DFT results

clean Si(100)-p(2×2) surface with asymmetric dimers, Cl atom (in Cl4Ta; bonded to Ta, and to Si of the surface) of reacted TaCl5 (split into Cl4Ta (on Si) and Cl (on Si)), adsorbed at a surface density of 0.85 × 10¹⁴ per cm²; PBEsol ΔSCF on r2SCAN+rVV10 geometries (remark: its lab check passed, but had no case like this; other products may be lower); Cl 2p3/2 binding energy (referenced to the vacuum level of the adsorbate-free surface, calibrated to one measured line) 204.54 eV
bare (111)-oriented copper surface, Cl atom (bonded to Mo, and to 2 Cu of the surface) of intact adsorbed MoO2Cl2, adsorbed at a surface density of 1.14 × 10¹⁴ per cm²; RPBE ΔSCF on r2SCAN+rVV10 geometries (remark: its lab check passed, but had no case like this; partly dissociated, with a bond stretched by over 18%; at best metastable, as a reacted form is lower); binding energy of the Cl 2p3/2 photoemission line (zero at the Fermi level, calibrated using one measured line) 198.23 eV
clean (010) face of orthorhombic NiSi (Pnma, shortest axis b), Cl atom (bonded to Mo, and to Ni of the surface) of intact adsorbed MoCl5, adsorbed at a surface density of 0.89 × 10¹⁴ per cm²; PBEsol ΔSCF on r2SCAN+rVV10 geometries (remark: its lab check passed, but had no case like this; the thin slab distorts; the surface is metastable, as it has a lower form; partly dissociated, with a bond stretched by over 18%; at best metastable, as a reacted form is lower); binding energy of the Cl 2p3/2 photoemission line (zero at the Fermi level, calibrated using one measured line) 198.45 eV
TiN(111), with a full layer of O in the places of the next N, and H on one O in three, Cl atom (bonded to Mo; one of 2 alike) of intact adsorbed MoOCl4, coverage 1.08 per nm²; RPBE ΔSCF on r2SCAN+rVV10 geometries (remark: its lab check passed, but had no case like this; an idealized termination; a bond of the surface opens; a charge-transfer final state, so the main line may lie higher); binding energy of the Cl 2p3/2 photoemission line (zero at the Fermi level, calibrated using one measured line) 198.14 eV
bare (111)-oriented rhodium surface, Cl atom (bonded to H, and to Rh of the surface) of intact adsorbed HCl, adsorbed at a surface density of 1.01 × 10¹⁴ per cm²; PBEsol ΔSCF on r2SCAN+rVV10 geometries (remark: at best metastable, as a reacted form is lower); binding energy of the Cl 2p3/2 photoemission line (zero at the Fermi level, calibrated using one measured line) 200.23 eV
Si0.5Ge0.5(100)-(2×1), with one Cl on each dimer atom, surface Cl atom (bonded to Si; 0.1 Å below the surface's top heavy atom; one of 4 alike); PBEsol ΔSCF on r2SCAN+rVV10 geometries (remark: one random arrangement of the alloy); binding energy E<sub>b</sub> of the chlorine 2p3/2 level with respect to the vacuum level on a scale anchored to one measured peak 204.67 eV
gaseous trichloro(methyl)silane (SiMeCl3), Cl atom (bonded to Si; one of 3 alike), gas phase, single molecule; HSE06 ΔSCF on r2SCAN+rVV10 geometries; binding energy E<sub>b</sub> of the chlorine 2p3/2 level with respect to the vacuum level on a scale anchored to one measured peak 206.27 eV; Cl 2p3/2 core-level shift with respect to H-bound Cl in gaseous HCl -1.12 eV
Si<sub>3</sub>N<sub>4</sub> (amorphous, 4.3 NH<sub>2</sub> + 4.3 NH per nm²), Cl atom (bonded to B; one of 3 alike) of intact adsorbed BCl3, adsorbed at a surface density of 0.86 × 10¹⁴ per cm²; r2SCAN ΔSCF on r2SCAN+rVV10 geometries (remark: its lab check passed, but had no case like this; one small patch, and a learned potential made the glass; the surface is metastable, as it has a lower form); Cl 2p3/2 binding energy (referenced to the vacuum level of the adsorbate-free surface, calibrated to one measured line) 202.86 eV
Al<sub>2</sub>O<sub>3</sub> (amorphous, bare surface), Cl atom (in Cl3Ti; bonded to Ti; Cl-Ti 2.22 Å) of reacted TiCl4 (split into Cl3Ti (on Al and O) and Cl (on Al)), adsorbed at a surface density of 0.90 × 10¹⁴ per cm²; PBEsol ΔSCF on r2SCAN+rVV10 geometries (remark: its lab check passed, but had no case like this; one small patch, and a learned potential made the glass; other products may be lower); Cl 2p3/2 binding energy (referenced to the vacuum level of the adsorbate-free surface, calibrated to one measured line) 204.85 eV
AlN(0001), with OH on three in four of the top Al atoms and H2O on the rest, Cl atom (in Cl3Hf; bonded to Hf; accepting an H bond from O; one of 3 alike) of reacted HfCl4 (split into Cl3Hf (on O) and Cl (with no bond to the surface)), coverage 1.00 per nm²; HSE06 ΔSCF on r2SCAN+rVV10 geometries (remark: its lab check passed, but had no case like this; the slab has an unscreened polarization field; the surface is metastable, as it has a lower form; the slab's own field lowers the top's lines by roughly 0.55 eV against the substrate's; other products may be lower); Cl 2p3/2 binding energy (referenced to the vacuum level of the adsorbate-free surface, calibrated to one measured line) 203.16 eV
Ru(0001) with a quarter monolayer of atomic oxygen adsorbed at hcp hollows in a (2×2) arrangement, Cl atom (bonded to Hf) of intact adsorbed HfCl4, adsorbed at a surface density of 0.99 × 10¹⁴ per cm²; PBEsol ΔSCF on r2SCAN+rVV10 geometries (remark: its lab check passed, but had no case like this); binding energy of the Cl 2p3/2 photoemission line (zero at the Fermi level, calibrated using one measured line) 198.70 eV
bare Cu2O(111), Cl atom (in Cl3Hf; bonded to Hf) of the adsorbed product of the step HfCl4 → HfCl3* + Cl*, coverage 0.81 per nm²; r2SCAN ΔSCF on r2SCAN+rVV10 geometries (remark: its lab check passed, but had no case like this; another termination may be more stable; the surface is metastable, as it has a lower form; the product may have lower forms; less sure, as electrons probably drifted into a level that the hole pulls down); Cl 2p3/2 binding energy (referenced to the vacuum level of the adsorbate-free surface, calibrated to one measured line) 203.47 eV
α-cristobalite SiO<sub>2</sub>(101) with 4.9 Q³ silanols/nm², Cl atom (in AlCl3HHfO2; bonded to Hf; one of 2 alike) of the adsorbed product of the step Al-O-H* + HfCl4 → Al-O-HfCl3* + HCl (earlier: AlMe3 monomer binds at O-H and loses Me as CH4, then H2O replaces the grafted group's Me with OH, releasing CH4 (twice)), adsorbed at a surface density of 0.61 × 10¹⁴ per cm²; HSE06 ΔSCF on r2SCAN+rVV10 geometries (remark: its lab check passed, but had no case like this; the product may have lower forms); Cl 2p3/2 binding energy (referenced to the vacuum level of the adsorbate-free surface, calibrated to one measured line) 204.34 eV
clean m-HfO<sub>2</sub>(-111), Cl atom (bonded to Hf of the surface) of reacted Si2Cl6 (split into Cl4Si2 (on Hf and O) and 2 × Cl (on Hf)), adsorbed at a surface density of 0.76 × 10¹⁴ per cm²; PBEsol ΔSCF on r2SCAN+rVV10 geometries (remark: its lab check passed, but had no case like this; other products may be lower); Cl 2p3/2 binding energy (referenced to the vacuum level of the adsorbate-free surface, calibrated to one measured line) 203.14 eV
Ir(111) surface with a 1/4 ML (2×2) oxygen overlayer in fcc hollow sites, Cl atom (bonded to Ta; Cl-Ta 2.34 Å) of intact adsorbed TaCl5, adsorbed at a surface density of 0.98 × 10¹⁴ per cm²; PBEsol ΔSCF on r2SCAN+rVV10 geometries (remark: its lab check passed, but had no case like this; at best metastable, as a reacted form is lower; a bond of the surface opens); binding energy of the Cl 2p3/2 photoemission line (zero at the Fermi level, calibrated using one measured line) 197.59 eV
bare cubic TaN(100), distorted, Cl atom (bonded to Ta of the surface; one of 4 alike) of reacted SiCl4 (split into Si (on N) and 4 × Cl (on Ta)), coverage 0.65 per nm²; RPBE ΔSCF on r2SCAN+rVV10 geometries (remark: its lab check passed, but had no case like this; the thin slab distorts; the surface is metastable, as it has a lower form; the slab is probably too thin, so it may be 0.4 eV off; other products may be lower); binding energy of the Cl 2p3/2 photoemission line (zero at the Fermi level, calibrated using one measured line) 198.87 eV
amorphous InGaZnO<sub>4</sub> with 6.9 OH groups/nm², Cl atom (bonded to Zn; accepting 2 H bonds from O) of intact adsorbed ZnCl2, adsorbed at a surface density of 0.86 × 10¹⁴ per cm²; PBEsol ΔSCF on r2SCAN+rVV10 geometries (remark: its lab check passed, but had no case like this; one small patch, and a learned potential made the glass; the surface is metastable, as it has a lower form; a bond of the surface opens); Cl 2p3/2 binding energy (referenced to the vacuum level of the adsorbate-free surface, calibrated to one measured line) 203.66 eV
gaseous chlorodimethylgallium (GaMe2Cl), Cl atom (bonded to Ga), gas phase, single molecule; PBEsol ΔSCF on r2SCAN+rVV10 geometries (remark: its lab check passed, but lacked some of these elements); binding energy E<sub>b</sub> of the chlorine 2p3/2 level with respect to the vacuum level on a scale anchored to one measured peak 204.89 eV; Cl 2p3/2 core-level shift with respect to H-bound Cl in gaseous HCl -2.50 eV
clean m-ZrO<sub>2</sub>(-111), Cl atom (bonded to 2 Zr of the surface) of reacted SiCl4 (split into Cl3Si (on O and Zr) and Cl (on Zr)), adsorbed at a surface density of 0.75 × 10¹⁴ per cm²; HSE06 ΔSCF on r2SCAN+rVV10 geometries (remark: its lab check passed, but had no case like this; other products may be lower); Cl 2p3/2 binding energy (referenced to the vacuum level of the adsorbate-free surface, calibrated to one measured line) 203.28 eV
bare (110)-oriented tungsten surface, Cl atom (in Cl4Mo; bonded to Mo, and to 3 W of the surface; one of 2 alike) of the adsorbed product of the step MoCl5 → MoCl4* + Cl*, adsorbed at a surface density of 0.88 × 10¹⁴ per cm²; r2SCAN ΔSCF on r2SCAN+rVV10 geometries (remark: its lab check passed, but had no case like this; the product may have lower forms); binding energy of the Cl 2p3/2 photoemission line (zero at the Fermi level, calibrated using one measured line) 199.62 eV
bare (110)-oriented molybdenum surface, Cl atom (bonded to 3 Mo of the surface) of the adsorbed product of the step TaCl5 → TaCl4* + Cl*, adsorbed at a surface density of 0.89 × 10¹⁴ per cm²; PBEsol ΔSCF on r2SCAN+rVV10 geometries (remark: its lab check passed, but had no case like this; the product may have lower forms); binding energy of the Cl 2p3/2 photoemission line (zero at the Fermi level, calibrated using one measured line) 199.38 eV
clean GaN(10-10), Cl atom (in Cl2MoO2; bonded to Mo, and to Ga of the surface) of reacted MoO2Cl2 (split into ClMoO2 (on Ga and N) and Cl (on Ga)), adsorbed at a surface density of 1.01 × 10¹⁴ per cm²; HSE06 ΔSCF on r2SCAN+rVV10 geometries (remark: its lab check passed, but had no case like this; other products may be lower); Cl 2p3/2 binding energy (referenced to the vacuum level of the adsorbate-free surface, calibrated to one measured line) 203.90 eV
clean NiAl(110), Cl atom (bonded to Ga) of intact adsorbed GaCl3, adsorbed at a surface density of 1.08 × 10¹⁴ per cm²; PBEsol ΔSCF on r2SCAN+rVV10 geometries (remark: its lab check passed, but had no case like this; at best metastable, as a reacted form is lower); binding energy of the Cl 2p3/2 photoemission line (zero at the Fermi level, calibrated using one measured line) 198.29 eV
clean RuAl(110), Cl atom (bonded to Al and 2 Ru of the surface) of reacted HCl (split into Cl (on Al and Ru) and H (on Ru)), adsorbed at a surface density of 1.00 × 10¹⁴ per cm²; PBEsol ΔSCF on r2SCAN+rVV10 geometries (remark: its lab check passed, but had no case like this; other products may be lower); binding energy of the Cl 2p3/2 photoemission line (zero at the Fermi level, calibrated using one measured line) 198.90 eV